Simulation summary

We ran r²SCAN+rVV10 on the (0001) surface of Sb4As2Se3 (space group P-3m1) and found that its surface energy is 0.17 J/m2. We ran r²SCAN+rVV10 on the (11-1) surface of Hf8ON2 (space group C2/m) and found that its surface energy is 2.49 J/m2. We ran r²SCAN+rVV10 on the (111) surface of TiLa2CaO6 (space group P2_1/c) and found that its surface energy is 1.17 J/m2. We ran r²SCAN+rVV10 on the (001) surface of ZrY2N (space group Immm) and found that its surface energy is 1.15 J/m2. When the (101) surface of Sn4Ru4GdSb2 (space group I-42m) is calculated with DFT-r2SCAN, the surface energy is 1.39 J/m2. When the (11-23) surface of Rh3La2Ge (space group R-3m) is calculated with DFT-r2SCAN, the surface energy is 1.19 J/m2. We ran DFT-r2SCAN on the (001) surface of Ag5YSr2S6 (space group C2/m) and found that its surface energy is 0.51 J/m2. When the (11-20) surface of In2C3N6 (space group R-3c) is calculated with DFT-r2SCAN, the surface energy is 0.59 J/m2. When the (31-2) surface of AlPr7Cs24O24 (space group Cm) is calculated with DFT-r2SCAN, the surface energy is 0.22 J/m2. We ran DFT-r2SCAN on the (310) surface of IrTa4 (space group I4/m) and found that its surface energy is 2.67 J/m2. When the (010) surface of PtSiSb (space group Pbca) is calculated with DFT-r2SCAN, the surface energy is 1.30 J/m2. We ran DFT-r2SCAN on the (110) surface of Pt5Co24 (space group I-43m) and found that its surface energy is 2.31 J/m2. We ran r²SCAN+rVV10 on the (11-22) surface of LaGeSbO6 (space group P312) and found that its surface energy is 1.33 J/m2. We ran r²SCAN+rVV10 on the (110) surface of sulvanite-type copper tantalum telluride and found that its surface energy is 0.70 J/m2. We ran DFT-r2SCAN on the (101) surface of AgDySe2 (space group I4_1md) and found that its surface energy is 0.38 J/m2. When the (40-1) surface of HfAg2Te3 (space group C2/m) is calculated with r²SCAN+rVV10, the surface energy is 0.36 J/m2.